First-principles data

L12 HfPt3 in Pm-3m, -2.25% biaxial strain in the (001) plane, other dimensions held / SevenNet-0 (machine-learned potential) / lowest ω_opt(Γ) (< 0 if imaginary) 55.50 1/cm
Hf1 Sr2 Te4 in Pbam / r2SCAN+D3(BJ) (remark: doubtful: it includes the strain energy of another functional's geometry) / heat of formation -1.51 eV/atom
PbSe2 in I4/mcm, -0.75% uniaxial strain along [100] / optB88-vdW / average volume per atom 28.7 Å³/atom
O4 Sb2 Sr1 in C2/m / HSE06+D3(BJ) / calculated minimum vertical band gap 4.253 eV
Ba4 Ca1 Sb4 Sc3 in I-42m / PBEsol / bulk modulus K 31 GPa
CsMgAuSeS in C2/m / r2SCAN+D4 / relative permittivity εr (electronic contribution, averaged over directions) 4.482 / zero-frequency electronic refractive index (directional average) 2.117
H2 I2 O1 Pb2 S1 in Cm / r2SCAN+rVV10 / hole effective mass mh* harmonically averaged over directions 1.040 m_e / highest Gamma-point phonon wavenumber of the calculated cell 3700 1/cm
La3 O8 Y1 in Cm / PBEsol / low-frequency dielectric constant 15.5
Ba2SbZnN in P4/mmm / HSE06 (remark: doubtful) / DOS within ~0.2 eV of EF 0.550 states/eV per atom
Ag1 Al3 As2 Te2 in P-4m2, -0.8% biaxial strain parallel to (100) / r2SCAN / strain energy 1.257 meV atom⁻¹ / direction-averaged in-plane stress σip (positive for tension) -0.955 GPa
Ga1 In2 N3 in Cmc21 / PBEsol / heat of formation -0.16 eV/atom
YScZr in I4mm / PBEsol / DOS within ~0.2 eV of EF 1.501 states/eV per atom / Fermi-surface average of vF 2.373 10⁵ m/s / polycrystalline shear modulus in the Voigt-Reuss-Hill approximation 28.03 GPa / Young's modulus (Voigt–Reuss–Hill average) 72.42 GPa / c11 107.7 GPa / c12 17.50 GPa
Ca2 Na1 O1 P1 in P4/mmm / PET-OMAD-S+D3(BJ) (machine-learned potential) / c44 42.44 GPa / νH 0.193 / longitudinal wave speed cL in a polycrystal 7.117 km s⁻¹ / isotropic aggregate VS 4.391 km s⁻¹ / elastic-constant Debye temperature TD 553.6 K
Ta1 Ti1 Zn4 in P4/mmm, fixed TiVZn4 cell / PBEsol / DOS within ~0.2 eV of EF 0.474 states/eV per atom / isotropically averaged Drude plasma energy 5.470 eV / basal-plane Drude plasma energy ħω_p 6.090 eV / bare c-axis plasma frequency ωp,c 3.947 eV / orientationally averaged ρλ figure of merit 10.63 10⁻¹⁶ Ω m² / product of resistivity and electron mean free path in the ab plane 8.573 10⁻¹⁶ Ω m²
Al1 As2 In3 Sb2 in R3m / PET-OMat-S (machine-learned potential) / bulk modulus K 44 GPa
Nb1 Ti3 in Amm2 / PBEsol / heat of formation 0.04 eV/atom